First-principles data

MnNi$_{6}$Zn (P-6m2), neutral interstitial O atom, 24-atom cell, chemical potentials of the pure elements / vdW-DF-C09 (remark: doubtful: it includes the strain energy of another functional's geometry) / E$_{form}$ -0.4 eV
TiMo$_{7}$ (R-3m), neutral Ti monovacancy, supercell of 32 atoms / GGA-PBEsol / electronic density of states near the Fermi level (within about 0.4 eV) 0.669 states/eV per atom
TiPdNi$_{4}$ (F-43m), neutral Pd monovacancy, supercell of 24 atoms / GGA-PBEsol / electronic density of states near the Fermi level (within about 0.4 eV) 1.068 states/eV per atom
K$_{2}$NiCl$_{5}$ (I4mm) / r²SCAN / unit-cell parameter a 7.010 Å / unit cell dimension c 8.910 Å / mass per unit volume 2.383 g cm⁻³ / mean NN distance 2.497 Å / average distance d$_{avg}$ from K to the 10 nearest atoms 3.379 Å